First-principles data

amorphous In2O3, O atom (bonded to 4 In; to 5 In without the defect; 2.97 Å from the defect) at an O vacancy (charge +2; the missing O was bonded to 3 In; nearest metals In at 2.1 Å, In at 2.5 Å, In at 3.3 Å, In at 3.4 Å and In at 3.5 Å) | LAK on r²SCAN geometries (remark: such values missed their lab check; a learned potential made the glass; includes a lasting rearrangement of the glass) | ¹⁷O C_Q 2.00 MHz
gaseous ScCl(SH), name: chloro(sulfanyl)scandium | ωB97M-V//ωB97X-D3(BJ) (remark: not checked against measurements) | adiabatic electron affinity (AEA) 1.48 eV
an interstitial N2 molecule in amorphous In-Ga-Zn oxide (In:Ga:Zn = 1:1:2), at a site beside a void where it rests at charge 0 as an N2 molecule, with N bonded to no metal, and N bonded to no metal, Fermi level at the conduction band minimum, against N2 gas | r2SCAN (remark: a learned potential made the glass; not checked against measurements; without dispersion; one site in one model) | formation energy in charge state 0 0.33 eV
the 180° domain wall on (11-20) in wurtzite ZnO, the armchair inversion boundary, at +4% biaxial strain across the polar axis | PBEsol (remark: not checked against measurements) | domain wall energy density 135.8 mJ/m² | activation energy per unit area for moving the entire domain wall one step 69.2 mJ/m² | ΔP (across the wall) 137.0 μC cm⁻²